PBEsol run on mitrofanovite Pt3Te4, Ru_Pt (next to 6 Te), 1/12 substitution finished: DOS near E_F (about ±0.4 eV) = 0.451 states/eV per atom
r2SCAN run on CoTi4 (space group I4/m), Ir_Co, 1/5 substitution finished: DOS near E_F (about ±0.4 eV) = 1.197 states/eV per atom
BEEF-vdW run on L10 NiPt, Mo_Pt, 1/16 substitution finished: DOS near E_F (about ±0.4 eV) = 1.433 states/eV per atom, spin polarization near the Fermi level = -28.14 %, total spin magnetic moment of the cell = 11.22 μB, maximum atom-resolved spin moment = 0.588 μB
vdW-DF-C09 run on Cd4Zn2Se5Te (space group P3m1), Br substituting for Se (site 2 of 5), 1 in 15 (remark: doubtful: it includes the strain energy of another functional's geometry) finished: substitutional energy = 0.4 eV
HSE06 run on Ag2S3Si (space group Cmc2_1), (100) surface, 11.4 Å thick finished: mean NN distance = 2.242 Å, film thickness (nucleus to nucleus) = 9.570 Å, minimum interatomic distance = 2.073 Å
r2SCAN+rVV10 run on Al3CoTi4 (space group Cm), (010) surface, 6.0 Å thick (remark: doubtful: the cells may differ in a second way, such as a distortion that only some of them made, so their differences needn't come from the stated change) finished: work function Φ = 4.0 eV
SOGGA run on BaZn2Ga6 (space group P4/mmm), Al substituting for Ga (10-fold site), 1 in 24 (remark: doubtful) finished: DOS near E_F (about ±0.4 eV) = 0.340 states/eV per atom
HISS+SOC run on BiLuO3 (space group Pnma), (100) surface, 9.1 Å thick finished: computed minimum direct energy gap = 3.522 eV
HISS+SOC run on Al2GaIr2La2 (space group C2/m) finished: volume per atom = 21 Å³/atom
r2SCAN run on stannite Cu2HgSiTe4 (space group I-42m), Sb substituting for Te, 1 in 16 finished: a-axis lattice constant = 6.132 Å, c lattice constant = 11.90 Å, mean dopant-site bond length (CN = 4) = 2.591 Å, relative change in mean atomic volume = -0.137 %
HSE06 run on AuIn3SbSn (space group Pmm2), Bi_Sn, 1/4 substitution (remark: doubtful) finished: substitutional energy = -0.1 eV
MACE-MPA-0 (machine-learned potential) run on AsLa2Sb (space group R-3m), P_As, 1/7 substitution finished: substitutional energy = 0.0 eV
HISS run on Ti3In (space group Pm-3n), neutral In vacancy, 32-atom cell finished: DOS near E_F (about ±0.4 eV) = 0.940 states/eV per atom
BLYP run on LaNi2Zn5 (space group Immm), (010) surface, 7.2 Å thick finished: DOS near E_F (about ±0.2 eV) = 0.557 states/eV per atom
PBEsol run on CoPd2Al3 (space group P4/mmm), (110) surface, 6.2 Å film finished: mean NN distance = 2.513 Å, film thickness (nucleus to nucleus) = 4.249 Å, minimum interatomic distance = 2.371 Å
HSE06 run on Mg2P2Sr (space group P-3m1), (11-20) surface, 10.7 Å thick finished: mean NN distance = 2.651 Å, film thickness (nucleus to nucleus) = 8.609 Å, minimum interatomic distance = 2.519 Å
r2SCAN run on Mg5Zr3Ta (space group Imm2) finished: volume per atom = 22 Å³/atom
HSE06 run on GeLa5Se4 (space group I4/m), neutral V_La (next to 1 Ge and 5 Se), 30-atom host supercell finished: DOS near E_F (about ±0.4 eV) = 0.326 states/eV per atom
PBEsol run on Hf3FePt12 (space group P4/mmm), neutral Fe-on-Hf antisite (site 1 of 2), 32-atom cell, from the pure elements finished: defect formation enthalpy ΔH_f = 3.8 eV
r2SCAN run on Mg14ZrNi (space group P-6m2), neutral Mg vacancy (next to 12 Mg), 32-atom cell finished: DOS near E_F (about ±0.4 eV) = 0.512 states/eV per atom
r2SCAN run on Cs2S3TeY2 (space group P3m1), (11-20) surface, 8.3 Å thick finished: conduction band minimum below the vacuum level = 1.7 eV
MS0 run on Al5InSb6 (space group Pm), neutral V_Sb (site 5 of 6), 24-atom host supercell (remark: doubtful) finished: total spin magnetic moment of the cell = 0.332 μB, maximum atom-resolved spin moment = 0.030 μB
HSE06 run on Al2GaInO6 (space group R3m), Si_In, 1/4 substitution (remark: doubtful) finished: substitutional energy = -0.9 eV
LDA run on TaNi2Al2Ge (space group I4/mmm) finished: DOS near E_F (about ±0.4 eV) = 0.328 states/eV per atom
HISS run on PPtTm (space group P-6m2), neutral P_Pt, 24-atom host supercell finished: DOS near E_F (about ±0.4 eV) = 0.273 states/eV per atom, spin polarization near the Fermi level = -2.26 %, total spin magnetic moment of the cell = 16.25 μB, maximum atom-resolved spin moment = 2.011 μB
vdW-DF2 run on MoSi2-type PdTi2 (space group I4/mmm), Bi_Pd, 1/9 substitution (remark: doubtful: it includes the strain energy of another functional's geometry) finished: substitutional energy = 2.3 eV
LDA run on Hf4Se5Te3 (space group Pm), two-dimensional crystal, 2-layer finished: work function Φ = 5.2 eV
r2SCAN run on Cu3Mn3Se8 (space group R-3m), neutral V_Cu (4-fold site), 28-atom host supercell finished: DOS near E_F (about ±0.4 eV) = 0.492 states/eV per atom, spin polarization near the Fermi level = 36.39 %, total spin magnetic moment of the cell = 17.3 μB, maximum atom-resolved spin moment = 3.616 μB
LDA run on Co2NbSi2Ti (space group Cm) finished: DOS near E_F (about ±0.4 eV) = 0.623 states/eV per atom
HSE12s run on Bi2InTi5 (space group C2/c) finished: DOS near E_F (about ±0.4 eV) = 0.613 states/eV per atom
WC run on CuGe2LaNi (space group I-4m2) (remark: doubtful: it includes the strain energy of another functional's geometry) finished: formation energy from the elements = -0.6 eV atom⁻¹
HSE03 run on Al4Co2CuRu (space group I4/mmm), (100) surface, 9.8 Å thick finished: DOS near E_F (about ±0.2 eV) = 0.245 states/eV per atom, spin polarization near the Fermi level = -0.23 %, maximum atom-resolved spin moment = 1.641 μB